Simulation summary

compound & space group & case & theory & remark & result \\
\hline
Ni3AuO & Pm-3m & N substituting for O, 1 in 7 & HSE06 & - & density of states within about 0.4 eV of the Fermi level 0.377 states/eV per atom \\
ScInMnMoO6 & R3 & - & GGA-PBEsol & - & density of states within about 0.4 eV of the Fermi level 0.331 states/eV per atom; spin polarisation near the Fermi level 70.86 %; largest spin moment on one atom 4.241 μB; energy of mixing from Sc2MnMoO6 and In2MnMoO6 in the R3 structure 22.40 meV/atom \\
RuPt2O6 & P-31m & - & rVV10 & - & elastic constant C13 31.81 GPa; elastic constant C33 53.86 GPa; elastic constant C44 17.37 GPa; highest zone-centre vibration of the computed cell 569.7 cm⁻¹; largest spin moment on one atom 1.173 μB; Poisson's ratio (Hill average) 0.272 \\
copper cadmium tin sulphide (Cu$_{2}$CdSnS$_{4}$) & Pmn2$_{1}$ & $\mathrm{Hg_{Cd}}$, substituted fraction x = 1/4 & HSE06 & - & substitution energy 1.06 eV \\
TbPdIn & P$\bar{6}$2m & - & GGA-PBEsol & - & density of states within about 0.2 eV of the Fermi level 2.718 states/eV per atom; spin polarisation near the Fermi level -74.28 %; largest spin moment on one atom 5.865 μB \\
ScCu$_{8}$Sn$_{3}$ & P3m1 & neutral $\mathrm{H_{i}}$, supercell size: 36 atoms & r²SCAN & - & density of states within about 0.4 eV of the Fermi level 0.331 states/eV per atom \\
PdNi$_{5}$Se$_{8}$ & I$\bar{4}$m2 & - & SCAN & - & density of states within about 0.4 eV of the Fermi level 0.560 states/eV per atom \\
AgCd$_{2}$AlO$_{4}$ & I$\bar{4}$2m & (100) face, film thickness 5.1 Å & HSE06 & - & theoretical smallest direct gap 2.070 eV \\
SrMg$_{2}$Y & P4/mmm & (110) face, film thickness 5.6 Å & HSE06 & doubtful: it includes the strain energy of another functional's geometry & surface energy 0.68 J/m2 \\
Mo$_{3}$VS$_{5}$Se$_{3}$ & P3m1 & neutral $\mathrm{Se_{i}}$, 36-atom cell, μ$_{i}$ = μ$_{i}$(pure element) & r²SCAN & doubtful: it includes the strain energy of another functional's geometry & defect formation energy 2.21 eV \\
nickel monotelluride (NiTe) & I4/m & - & r²SCAN & - & density of states within about 0.2 eV of the Fermi level 0.644 states/eV per atom \\
HfSnGe$_{2}$O$_{8}$ & Pm & $\mathrm{S_{O}}$ (site 6 of 8), substituted fraction x = 1/32 & r²SCAN & - & substitution energy 4.19 eV \\
HgMg$_{2}$S$_{2}$Te & P3m1 & - & AK13 & - & hole mass (harmonic mean over directions) 0.420 m_e \\
Ag$_{2}$GaBO$_{4}$ & I$\bar{4}$ & (100) face, film thickness 4.8 Å & r²SCAN+rVV10 & - & theoretical band gap 1.10 eV \\
cobalt phosphosulphide (CoPS) & Pmn2$_{1}$ & - & PBEsol+DMFT & - & largest lasting moment of a d shell in the paramagnet 0.042 μB; largest instantaneous moment of a d shell 1.306 μB \\
SrZnO2 & P3121 & N substituting for O, 1 in 18 & DD-RSH-CAM & - & theoretical gap between filled and empty levels 4.092 eV; net spin moment of the cell 1 μB; largest spin moment on one atom 0.701 μB \\
La$_{4}$Cd$_{2}$Zn$_{2}$Sb$_{3}$PO$_{4}$ & Fmm2 & - & MACE-MPA-0 (machine-learned potential) & - & shear modulus (Hill average) 28.56 GPa; Young's modulus (Hill average) 75.29 GPa; highest zone-centre vibration of the computed cell 464.6 cm⁻¹; energy of mixing from La2CdZnSb2O2 and La2CdZnP2O2 in the P-4m2 structure 11.50 meV/atom; Poisson's ratio (Hill average) 0.318; longitudinal speed of sound in a polycrystal 4.028 km/s \\
hcp Mg & P63/mmc & Sn substituting for Mg, 1 in 36 & r²SCAN+D3(BJ) & - & density of states within about 0.4 eV of the Fermi level 0.348 states/eV per atom \\
Au4Ag4Sn & I4/mmm & (110) surface, 18.9 Å film & GGA-PBEsol & doubtful & density of states within about 0.2 eV of the Fermi level 0.295 states/eV per atom \\
SrCuGe$_{3}$ & Fmm2 & - & GGA-PBEsol & - & bulk modulus 73 GPa \\
Ta$_{4}$Ir$_{5}$Zn & P4/mmm & neutral $\mathrm{Zn_{Ta}}$ (site 2 of 2), supercell size: 40 atoms & r²SCAN & - & density of states within about 0.4 eV of the Fermi level 0.603 states/eV per atom \\
Zr4NiS8 & C2/m & neutral C interstitial, 26-atom cell & optB88-vdW & - & density of states within about 0.4 eV of the Fermi level 0.375 states/eV per atom \\
SrMg$_{8}$Ir$_{4}$ & I4/mmm & - & r²SCAN & - & density of states within about 0.4 eV of the Fermi level 0.647 states/eV per atom \\
NbCo$_{3}$ & - & slab cut parallel to the (0001) plane, ≈14-Å-thick layer & HSE06 & - & net moment 0.67 μB/atom \\